Computed values

DD-PBE0 on HSE06 geometries predicts that a substitutional N impurity at the P site neighboring a P vacancy in cubic gallium monophosphide (q = 0, S = 1/2, approximately C1 symmetry) (remark: this charge is never the stable one) has a N↑ − N↓ summed over all Ga atoms of 0.62 electrons, a N↑ − N↓ summed over all N atoms of 0.08 electrons and a N↑ − N↓ summed over all P atoms of 0.30 electrons.
DD-PBE0 on HSE06 geometries gives a substitutional Ga impurity at the Si site neighboring a substitutional P impurity at the Si site in alpha-quartz silicon(IV) oxide (q = +1, S = 1/2, approximately C1 symmetry) (remark: HSE06, which gave the structure, may spread the hole too far) a N↑ − N↓ summed over all Ga atoms of -0.01 electrons, a N↑ − N↓ summed over all O atoms of 1.02 electrons, a N↑ − N↓ summed over all P atoms of 0.00 electrons and a N↑ − N↓ summed over all Si atoms of -0.01 electrons.
PBEsol on HSE06 geometries gives a substitutional Rh impurity at the Ga site in β-gallium sesquioxide [C2/m, No. 12] (charge +2, spin 1, on the Ga site with 6 O at a mean 2.00 Å, about Cs symmetry) a N↑ − N↓ summed over all Ga atoms of 0.02 electrons, a N↑ − N↓ summed over all O atoms of 1.08 electrons and a N↑ − N↓ summed over all Rh atoms of 0.90 electrons.